Relaxed structures from a DFT study of interstitial B at the C core of the 90° Shockley partial in SiC (F-43m)

They can include metastable forms and reference structures, such as a clean host or a free molecule. Learned potentials proposed many of the starting structures, and made any amorphous part.

The defect in the dipole's cell (BC288Si288, charge -1), relaxed in r2SCAN:
577
Lattice="15.0888 -15.1411 0.0158 16.9147 15.1411 -0.0209 0 0 12.3218" pbc="T T T"
C 15.719 -12.927 0.015
Si 17.465 -12.283 0.017
C 12.055 -10.422 0.014
C 17.397 -10.397 0.011
Si 13.837 -9.782 0.014
C 8.442 -7.889 0.017
C 13.821 -7.886 0.01
Si 15.606 -7.255 0.01
C 15.638 -5.365 0.009
C 20.912 -5.387 0.006
Si 22.68 -4.79 0.017
Si 6.602 -4.698 0.013
Si 12.085 -4.718 0.005
Si 17.425 -4.733 0.006
C 22.701 -2.927 0.017
C 6.529 -2.806 0.009
C 12.185 -2.826 0.004
C 17.521 -2.846 0.004
Si 2.888 -2.196 0.014
Si 14.023 -2.198 0.007
C 2.637 -0.308 0.037
C 14.275 -0.314 0.008
Si 0.835 0.321 0.009
Si 16.075 0.322 0
Si 6.058 0.363 0.021
C 27.273 2.142 0.006
C 16.265 2.212 0.002
C 11.066 2.35 -0.004
Si 18.069 2.84 -0.001
Si 23.524 2.777 0.012
Si 29.049 2.82 0.001
Si 12.818 2.902 0.002
C 18.147 4.734 0.001
C 23.538 4.695 0.003
C 12.864 4.767 0.004
Si 25.348 5.32 0.001
Si 14.627 5.38 0.002
Si 19.946 5.352 0.003
C 9.341 7.25 -0.005
C 14.638 7.256 0.001
C 19.965 7.253 0.001
Si 11.11 7.849 0.002
Si 16.402 7.889 -0.002
Si 21.755 7.885 0.003
C 11.098 9.702 0.009
C 16.371 9.775 -0.006
C 21.734 9.788 -0.004
Si 12.841 10.351 -0.012
Si 18.135 10.409 -0.007
C 18.046 12.298 -0.013
Si 24.449 -2.337 0.09
Si 10.904 0.505 0.143
C 24.645 -0.507 0.335
Si 8.81 0.51 1.172
C 20.035 -10.36 1.533
C 11.127 -7.895 1.549
C 16.491 -7.883 1.549
C 21.779 -7.869 1.538
Si 23.549 -7.272 1.549
Si 18.261 -7.245 1.547
C 18.285 -5.366 1.547
C 7.55 -5.303 1.549
Si 9.365 -4.666 1.511
Si 20.059 -4.743 1.548
C 20.124 -2.866 1.546
C 9.407 -2.735 1.452
Si 11.33 -2.153 1.53
Si 16.686 -2.204 1.547
C 27.054 -0.482 1.536
C 21.982 -0.361 1.531
C 16.913 -0.318 1.535
Si 18.746 0.307 1.522
Si 30.226 0.307 1.53
C 3.268 2.232 1.539
C 13.638 2.221 1.543
C 18.946 2.197 1.533
C 8.446 2.324 1.47
Si 20.783 2.795 1.539
Si 4.987 2.91 1.521
Si 15.417 2.85 1.543
Si 10.197 2.953 1.527
C 26.241 4.645 1.54
C 15.491 4.738 1.541
C 20.84 4.707 1.539
C 10.218 4.801 1.538
Si 6.7 5.414 1.51
Si 11.988 5.386 1.542
Si 17.272 5.368 1.541
C 11.991 7.249 1.548
C 17.291 7.26 1.539
C 22.665 7.25 1.544
Si 13.751 7.875 1.541
Si 19.072 7.89 1.539
C 13.724 9.75 1.54
C 19.046 9.787 1.536
Si 15.473 10.397 1.535
Si 20.825 10.429 1.536
C 15.393 12.282 1.527
Si 17.131 12.931 1.528
C 16.931 14.821 1.525
C 13.067 -12.939 1.555
Si 14.825 -12.296 1.558
C 14.743 -10.406 1.554
Si 11.13 -9.816 1.556
Si 16.51 -9.769 1.552
Si 12.927 -7.258 1.551
Si 7.543 -7.239 1.559
C 12.96 -5.356 1.551
C 23.549 -5.42 1.554
Si 25.317 -4.841 1.572
Si 14.766 -4.73 1.55
C 25.324 -3.01 1.591
C 3.834 -2.814 1.559
C 14.867 -2.838 1.552
Si 27.067 -2.364 1.557
Si 21.89 -2.253 1.555
Si 5.617 -2.145 1.572
B 25.578 -0.466 1.639
C 5.349 -0.256 1.618
C 11.744 -0.3 1.592
Si 3.495 0.345 1.57
Si 13.486 0.328 1.562
Si 23.678 0.296 1.641
C 24.326 2.128 1.581
Si 26.273 2.694 1.55
Si 22.648 5.324 1.555
C 9.086 -0.277 2.895
Si 8.598 -2.106 3.024
C 24.653 -0.497 2.956
Si 7.579 2.956 3.018
C 7.582 4.811 3.044
C 15.727 -12.925 3.099
Si 17.474 -12.282 3.099
C 12.059 -10.421 3.094
C 17.402 -10.396 3.091
Si 13.839 -9.781 3.093
Si 19.156 -9.749 3.084
C 8.44 -7.894 3.095
C 13.824 -7.887 3.09
C 19.139 -7.874 3.085
Si 15.608 -7.254 3.089
Si 10.233 -7.24 3.086
Si 20.905 -7.248 3.081
C 15.64 -5.365 3.089
C 20.917 -5.385 3.085
C 10.253 -5.309 3.073
Si 22.683 -4.78 3.09
Si 12.075 -4.708 3.09
Si 17.427 -4.73 3.089
Si 6.653 -4.643 3.095
C 22.711 -2.928 3.085
C 27.897 -2.923 3.117
C 12.154 -2.808 3.099
C 17.52 -2.847 3.089
C 6.65 -2.672 3.095
Si 24.448 -2.326 3.106
Si 2.881 -2.198 3.094
Si 14.012 -2.192 3.094
Si 19.315 -2.214 3.099
C 2.646 -0.306 3.095
C 14.275 -0.308 3.115
C 19.501 -0.331 3.092
C 29.456 -0.333 3.096
Si 0.85 0.323 3.086
Si 10.856 0.348 3.093
Si 16.082 0.322 3.091
Si 21.324 0.262 3.149
Si 27.657 0.26 3.098
C 27.281 2.147 3.075
C 11.009 2.24 3.061
C 16.272 2.211 3.08
C 21.639 2.164 3.104
C 5.825 2.357 3.073
Si 23.512 2.747 3.149
Si 18.077 2.838 3.078
Si 29.053 2.824 3.072
Si 12.784 2.857 3.077
C 12.844 4.738 3.081
C 18.153 4.735 3.078
C 23.539 4.677 3.113
Si 25.347 5.311 3.085
Si 9.344 5.412 3.072
Si 14.617 5.364 3.081
Si 19.952 5.355 3.08
C 14.631 7.245 3.081
C 9.341 7.265 3.078
C 19.975 7.264 3.077
Si 11.11 7.862 3.092
Si 16.399 7.883 3.079
Si 21.77 7.9 3.082
C 11.099 9.716 3.106
C 16.368 9.77 3.077
C 21.765 9.826 3.076
Si 12.847 10.352 3.095
Si 18.132 10.406 3.076
C 18.042 12.296 3.072
Si 14.517 12.914 3.081
Si 6.02 0.506 3.22
Si 8.108 0.515 4.254
C 13.061 -12.935 4.643
Si 14.823 -12.295 4.64
C 14.743 -10.405 4.635
C 20.034 -10.356 4.633
Si 11.145 -9.793 4.633
Si 16.51 -9.768 4.632
C 11.136 -7.882 4.625
C 16.491 -7.883 4.629
C 21.782 -7.866 4.62
Si 12.931 -7.253 4.628
Si 23.549 -7.26 4.63
Si 7.541 -7.242 4.635
Si 18.262 -7.244 4.626
C 12.964 -5.356 4.625
C 18.288 -5.368 4.627
C 23.548 -5.404 4.634
C 7.549 -5.308 4.633
Si 9.361 -4.669 4.625
Si 14.767 -4.731 4.628
Si 20.065 -4.74 4.628
C 20.145 -2.878 4.63
C 3.818 -2.833 4.628
C 14.868 -2.843 4.628
C 9.399 -2.738 4.621
Si 26.992 -2.259 4.633
Si 16.68 -2.204 4.628
Si 21.933 -2.23 4.638
Si 5.583 -2.146 4.633
C 22.145 -0.431 4.62
C 26.84 -0.379 4.595
C 16.894 -0.319 4.631
Si 18.694 0.312 4.629
Si 30.243 0.313 4.633
C 3.262 2.232 4.629
C 13.626 2.222 4.622
C 18.927 2.206 4.624
C 8.438 2.326 4.552
Si 15.414 2.846 4.619
Si 20.759 2.819 4.63
Si 26.338 2.77 4.629
Si 4.984 2.917 4.625
Si 10.192 2.908 4.599
C 15.489 4.735 4.62
C 20.829 4.723 4.625
C 26.274 4.689 4.62
C 10.215 4.774 4.607
Si 22.642 5.33 4.638
Si 6.702 5.414 4.595
Si 11.983 5.377 4.622
Si 17.272 5.364 4.619
C 11.989 7.243 4.629
C 17.29 7.255 4.619
C 22.662 7.253 4.625
Si 13.753 7.867 4.625
Si 19.071 7.885 4.619
C 13.73 9.736 4.628
C 19.042 9.779 4.615
Si 15.476 10.393 4.622
Si 20.82 10.419 4.615
C 15.401 12.279 4.622
Si 17.138 12.931 4.619
C 16.956 14.824 4.622
Si 25.301 -4.789 4.655
C 25.281 -2.926 4.673
Si 11.286 -2.156 4.654
C 5.175 -0.282 4.687
C 11.56 -0.269 4.698
Si 24.967 0.192 4.711
Si 3.434 0.337 4.656
Si 13.42 0.34 4.651
C 24.539 2.095 4.667
C 7.831 -0.283 5.962
Si 8.321 -2.139 6.096
Si 21.376 0.26 6.095
Si 27.583 0.263 6.12
C 5.878 2.26 6.149
Si 7.589 2.942 6.104
C 7.58 4.798 6.128
Si 9.345 5.398 6.145
C 15.724 -12.924 6.184
Si 17.468 -12.28 6.181
C 12.056 -10.417 6.176
C 17.401 -10.393 6.173
Si 13.837 -9.779 6.175
Si 19.152 -9.736 6.166
C 8.439 -7.893 6.176
C 13.822 -7.884 6.171
C 19.138 -7.864 6.166
Si 15.606 -7.253 6.17
Si 10.236 -7.25 6.166
Si 20.907 -7.244 6.162
C 15.638 -5.364 6.169
C 20.926 -5.377 6.167
C 10.266 -5.334 6.153
Si 22.697 -4.772 6.178
Si 6.603 -4.699 6.173
Si 12.083 -4.719 6.165
Si 17.426 -4.73 6.166
C 22.75 -2.906 6.187
C 27.862 -2.919 6.169
C 6.53 -2.806 6.17
C 12.182 -2.827 6.165
C 17.518 -2.845 6.168
Si 2.891 -2.196 6.181
Si 14.018 -2.199 6.167
Si 19.315 -2.209 6.157
C 2.647 -0.308 6.21
C 14.267 -0.315 6.17
C 19.517 -0.325 6.16
C 29.397 -0.338 6.162
Si 0.851 0.323 6.191
Si 16.063 0.322 6.162
Si 6.06 0.364 6.182
C 16.262 2.211 6.163
C 21.644 2.165 6.154
C 27.275 2.157 6.173
C 11.066 2.35 6.155
Si 23.52 2.711 6.183
Si 18.066 2.843 6.162
Si 29.048 2.827 6.164
Si 12.818 2.901 6.161
C 18.146 4.736 6.162
C 23.543 4.658 6.169
C 12.864 4.768 6.163
Si 25.344 5.311 6.16
Si 14.628 5.378 6.163
Si 19.944 5.355 6.164
C 9.34 7.253 6.151
C 14.639 7.254 6.165
C 19.965 7.254 6.162
Si 11.104 7.866 6.166
Si 16.404 7.886 6.161
Si 21.756 7.882 6.163
C 11.083 9.731 6.182
C 16.374 9.771 6.161
C 21.734 9.786 6.157
Si 12.835 10.359 6.161
Si 18.137 10.407 6.158
C 18.05 12.295 6.158
Si 14.487 12.91 6.156
Si 24.51 -2.312 6.283
Si 10.905 0.504 6.301
C 25.018 -0.513 6.671
Si 8.81 0.509 7.331
C 26.575 -0.495 7.485
C 9.406 -2.736 7.613
C 8.446 2.324 7.63
C 13.063 -12.936 7.719
Si 14.822 -12.295 7.72
C 14.741 -10.406 7.715
C 20.034 -10.363 7.694
Si 11.127 -9.812 7.715
Si 16.508 -9.769 7.713
C 11.126 -7.892 7.71
C 16.49 -7.883 7.709
C 21.776 -7.878 7.698
Si 12.925 -7.257 7.712
Si 23.546 -7.287 7.706
Si 7.543 -7.241 7.717
Si 18.26 -7.246 7.707
C 12.959 -5.356 7.712
C 18.286 -5.367 7.706
C 23.541 -5.445 7.712
C 7.549 -5.304 7.709
Si 9.364 -4.666 7.671
Si 14.764 -4.731 7.71
Si 20.062 -4.747 7.705
C 20.132 -2.868 7.701
C 3.838 -2.815 7.722
C 14.86 -2.839 7.714
Si 21.908 -2.266 7.703
Si 26.958 -2.325 7.703
Si 11.328 -2.154 7.691
Si 16.675 -2.203 7.706
Si 5.62 -2.145 7.734
C 22.107 -0.38 7.653
C 16.881 -0.316 7.709
Si 3.504 0.346 7.736
Si 13.481 0.328 7.724
Si 18.695 0.315 7.688
Si 30.196 0.31 7.696
C 3.271 2.231 7.702
C 13.636 2.22 7.703
C 18.932 2.206 7.702
Si 26.261 2.712 7.704
Si 15.414 2.85 7.705
Si 20.773 2.81 7.698
Si 4.989 2.909 7.682
Si 10.197 2.952 7.686
C 15.49 4.737 7.703
C 20.834 4.716 7.705
C 26.24 4.657 7.699
C 10.218 4.801 7.697
Si 22.649 5.315 7.712
Si 6.699 5.409 7.67
Si 11.987 5.387 7.7
Si 17.271 5.368 7.702
C 22.666 7.245 7.702
C 11.988 7.25 7.706
C 17.292 7.259 7.701
Si 13.75 7.875 7.703
Si 19.072 7.89 7.7
C 13.72 9.75 7.705
C 19.048 9.785 7.699
Si 15.47 10.394 7.698
Si 20.827 10.428 7.697
C 15.385 12.278 7.694
Si 17.123 12.929 7.694
C 16.913 14.821 7.696
Si 25.29 -4.833 7.763
C 25.26 -2.998 7.832
C 5.355 -0.256 7.781
C 11.741 -0.301 7.753
C 24.369 2.095 7.777
Si 23.879 0.218 7.938
C 9.085 -0.277 9.056
Si 27.404 0.257 9.142
Si 19.151 -9.757 9.245
C 19.13 -7.886 9.246
Si 15.605 -7.256 9.249
Si 20.894 -7.269 9.241
Si 10.233 -7.238 9.247
C 15.638 -5.367 9.248
C 20.897 -5.415 9.245
C 10.252 -5.308 9.235
Si 22.665 -4.843 9.244
Si 17.424 -4.733 9.246
C 22.663 -3.022 9.237
C 17.517 -2.848 9.244
Si 19.308 -2.22 9.238
Si 8.598 -2.106 9.186
C 19.511 -0.332 9.23
C 29.295 -0.338 9.189
Si 0.847 0.323 9.241
Si 21.316 0.264 9.183
C 11.009 2.239 9.222
C 16.265 2.214 9.245
C 27.245 2.156 9.224
C 5.826 2.355 9.234
Si 18.068 2.846 9.24
Si 29.035 2.813 9.227
Si 12.783 2.856 9.237
Si 7.579 2.953 9.179
C 12.843 4.736 9.24
C 18.149 4.74 9.241
C 7.58 4.806 9.205
Si 25.347 5.317 9.243
Si 9.343 5.405 9.234
Si 14.616 5.363 9.241
Si 19.949 5.361 9.241
C 14.631 7.244 9.241
C 9.338 7.256 9.239
C 19.975 7.267 9.24
Si 16.399 7.881 9.24
Si 21.771 7.901 9.239
C 16.369 9.768 9.236
C 21.766 9.826 9.235
Si 12.828 10.363 9.246
Si 18.133 10.405 9.235
C 18.043 12.293 9.229
Si 14.471 12.916 9.221
C 15.726 -12.926 9.258
Si 17.472 -12.284 9.26
C 12.05 -10.427 9.253
C 17.398 -10.4 9.252
Si 13.833 -9.785 9.252
C 8.44 -7.891 9.257
C 13.82 -7.89 9.25
Si 12.074 -4.707 9.251
Si 6.654 -4.643 9.256
C 27.848 -2.898 9.257
C 12.152 -2.808 9.261
C 6.651 -2.673 9.257
Si 2.881 -2.199 9.254
Si 14.008 -2.192 9.257
C 2.646 -0.307 9.255
C 14.264 -0.308 9.282
Si 10.855 0.348 9.255
Si 16.066 0.325 9.259
C 21.64 2.157 9.254
Si 23.522 2.746 9.311
C 23.539 4.676 9.273
Si 11.108 7.852 9.252
C 11.092 9.702 9.27
Si 24.346 -2.345 9.372
Si 6.024 0.505 9.383
C 23.84 -0.512 9.774
Si 8.109 0.514 10.417
C 22.283 -0.507 10.558
C 26.739 -0.378 10.74
Si 30.186 0.309 10.736
C 8.438 2.325 10.715
C 16.92 14.824 10.749
C 13.048 -12.94 10.788
Si 14.815 -12.301 10.795
C 14.737 -10.41 10.794
C 20.031 -10.361 10.794
Si 11.147 -9.79 10.793
Si 16.505 -9.773 10.792
C 11.138 -7.879 10.787
C 16.486 -7.887 10.79
C 21.776 -7.877 10.782
Si 12.932 -7.252 10.789
Si 18.256 -7.252 10.786
Si 23.546 -7.278 10.795
Si 7.542 -7.239 10.797
C 12.965 -5.355 10.786
C 18.279 -5.375 10.787
C 23.538 -5.426 10.8
C 7.549 -5.306 10.795
Si 20.053 -4.764 10.783
Si 25.297 -4.823 10.82
Si 9.362 -4.668 10.787
Si 14.768 -4.731 10.788
C 20.118 -2.891 10.78
C 3.818 -2.834 10.787
C 14.87 -2.843 10.789
C 9.399 -2.738 10.783
Si 21.893 -2.332 10.76
Si 26.952 -2.268 10.788
Si 11.286 -2.155 10.816
Si 16.682 -2.204 10.786
Si 5.583 -2.147 10.793
C 5.175 -0.283 10.847
C 16.905 -0.318 10.786
Si 3.434 0.336 10.813
Si 13.417 0.341 10.816
Si 18.704 0.316 10.766
C 3.261 2.23 10.789
C 13.624 2.223 10.785
C 18.928 2.207 10.779
Si 15.412 2.848 10.783
Si 20.758 2.82 10.774
Si 26.335 2.792 10.792
Si 4.983 2.913 10.785
Si 10.192 2.907 10.761
C 15.487 4.736 10.783
C 20.83 4.723 10.783
C 26.278 4.702 10.782
C 10.214 4.772 10.77
Si 22.639 5.343 10.792
Si 6.699 5.406 10.756
Si 11.984 5.371 10.782
Si 17.27 5.366 10.782
C 11.991 7.233 10.785
C 17.289 7.256 10.78
C 22.661 7.26 10.783
Si 13.751 7.867 10.78
Si 19.07 7.886 10.78
C 13.727 9.741 10.775
C 19.043 9.779 10.775
Si 15.473 10.396 10.772
Si 20.82 10.419 10.775
C 15.391 12.283 10.759
Si 17.128 12.931 10.763
C 25.264 -2.97 10.854
C 11.558 -0.269 10.861
C 24.547 2.143 10.856
Si 24.94 0.246 11.016
C 7.83 -0.284 12.125
Si 21.439 0.262 12.208
Si 19.149 -9.739 12.327
C 19.133 -7.869 12.327
Si 20.901 -7.252 12.323
Si 10.238 -7.247 12.328
C 10.268 -5.333 12.315
C 27.879 -2.918 12.305
Si 19.318 -2.22 12.316
Si 8.32 -2.139 12.258
C 19.579 -0.338 12.261
C 29.422 -0.337 12.286
Si 27.621 0.252 12.266
C 21.667 2.161 12.287
C 5.877 2.259 12.31
Si 7.588 2.941 12.267
C 7.579 4.796 12.291
Si 9.344 5.396 12.309
Si 14.503 12.912 12.297
